Calculated properties

crystal, space group, method, remark, lattice parameter c [Å]
AgO4I, "I-42m, tetragonal", r2SCAN+D3(BJ), doubtful, 6.882